Simulation summary

| Formula | Symmetry | Method | Result |
|---|---|---|---|
| TaO2 | I41/a | r²SCAN | √⟨u²⟩ per Cartesian component for Ta at 298 K 0.054 angstrom; √⟨u²⟩ per Cartesian component for O at 298 K 0.076 angstrom |
| monoclinic Ca$_6$S$_5$Se | C2/m | r²SCAN | √⟨u²⟩ per Cartesian component for Ca at 298 K 0.090 angstrom; √⟨u²⟩ per Cartesian component for Se at 298 K 0.085 angstrom; √⟨u²⟩ per Cartesian component for S at 298 K 0.087 angstrom |
| monoclinic FrH$_5$K$_4$ | C2/m | r2SCAN+rVV10 | √⟨u²⟩ per Cartesian component for Fr at 298 K 0.176 angstrom; √⟨u²⟩ per Cartesian component for K at 298 K 0.167 angstrom; √⟨u²⟩ per Cartesian component for H at 298 K 0.213 angstrom |
| Nd2Be2SiO7 | P-421m | r²SCAN | √⟨u²⟩ per Cartesian component for Nd at 298 K 0.061 angstrom; √⟨u²⟩ per Cartesian component for Be at 298 K 0.072 angstrom; √⟨u²⟩ per Cartesian component for Si at 298 K 0.056 angstrom; √⟨u²⟩ per Cartesian component for O at 298 K 0.072 angstrom |
| RbBiTe2 | R-3m | r2SCAN+rVV10 | √⟨u²⟩ per Cartesian component for Rb at 298 K 0.150 angstrom; √⟨u²⟩ per Cartesian component for Bi at 298 K 0.126 angstrom; √⟨u²⟩ per Cartesian component for Te at 298 K 0.120 angstrom |
| orthorhombic Ga$_5$P$_3$Se$_3$ | Pmm2 | r²SCAN | √⟨u²⟩ per Cartesian component for Ga at 298 K 0.091 angstrom; √⟨u²⟩ per Cartesian component for P at 298 K 0.083 angstrom; √⟨u²⟩ per Cartesian component for Se at 298 K 0.099 angstrom |
| CsAuS | Cmcm | r2SCAN+rVV10 | √⟨u²⟩ per Cartesian component for Cs at 298 K 0.175 angstrom; √⟨u²⟩ per Cartesian component for Au at 298 K 0.160 angstrom; √⟨u²⟩ per Cartesian component for S at 298 K 0.177 angstrom |
| orthorhombic BCaLaO$_4$ | Pnma | r²SCAN | √⟨u²⟩ per Cartesian component for Ca at 298 K 0.091 angstrom; √⟨u²⟩ per Cartesian component for La at 298 K 0.075 angstrom; √⟨u²⟩ per Cartesian component for B at 298 K 0.083 angstrom; √⟨u²⟩ per Cartesian component for O at 298 K 0.098 angstrom |